SevenNet-l3i5 (machine-learned potential) gives SrCd (Pm-3m) (remark: without LO-TO splitting) a highest Γ-point phonon frequency of 73 1/cm. r²SCAN gives LiTiO₂ (#160) a lattice parameter a of 2.880 Å, a lattice constant c of 15.51 Å, a mass density of 3.882 g/cm³ and a mean nearest-neighbour distance of 2.055 Å. As measured, LiTiO2 (Fm-3m) has a density of 3.8 g/cm³ (powder, cubic, disordered Li and Ti). r²SCAN gives Ba₂Ca₃As₂O₂ (#139) a computed minimum direct energy gap of 1.505 eV. PBE gives Hf2SiN4 (Imma) (remark: doubtful: it includes the strain energy of another functional's geometry) a heat of formation of -1.08 eV atom⁻¹. PBEsol gives a sheet of WMoTe4 a computed electronic band gap of 1.18 eV. LDA predicts that Mo₂S₃Se (#11) ((001) plane strained biaxially by -1.2%) has a computed minimum direct energy gap of 1.294 eV. PBEsol gives Ti₄Nb₄C₅ (#8) (+3.6% biaxial strain parallel to (001), zero out-of-plane strain) a mean nearest-neighbour distance of 2.153 Å, a minimum first-shell distance around Ti of 2.123 Å and a longest center-to-vertex distance in the Ti coordination polyhedron of 2.220 Å. MACE-MPA-0 (machine-learned potential) gives Ru₄GeSi₃ (#146) a B0 of 171 GPa. PBE gives CdSb₄ (#14) a V/N of 34.0 Å³ per atom. PET-OMAD-S (machine-learned potential) gives ZrTiO₄ (#65) (+1.6% biaxial strain parallel to (100), zero out-of-plane strain) a softest optical mode frequency at q = 0 (negative if unstable) of -237.9 1/cm. PBEsol gives Ba₄Ti₃O₁₀ (#64) (uniaxially strained by -0.75% along [010]) a longest center-to-vertex distance in the Ba coordination polyhedron of 2.855 Å and an average lateral strain of 0.145 %. HSE06@PBE predicts that Na2CaSnO4 (C2/m) (+1.6% biaxial strain in the (010) plane, other dimensions held) has a computed minimum direct energy gap of 3.613 eV. r²SCAN gives Sr₂HfTiO₆ (#38) ((001) plane strained biaxially by +3%) (remark: doubtful) a directional harmonic mean hole mass ⟨1/mh*⟩⁻¹ of 1.571 m₀. PBEsol gives FeTaO₂Te₂ (#10) a heat of formation of -1.04 eV atom⁻¹. HSE06 predicts that a sheet of Ga2TeSe (+4.5% uniaxial strain along a shortest lattice vector) (remark: doubtful) has a valence band maximum below the vacuum level of 6.11 eV. optB88-vdW predicts that Hf₃ZrO₈ (#38) (uniaxially strained by +1.6% along [100], zero transverse strain) has a strain energy of 3.169 meV per atom and a longitudinal stress in uniaxial tension (+) or compression (−) of 5.700 GPa.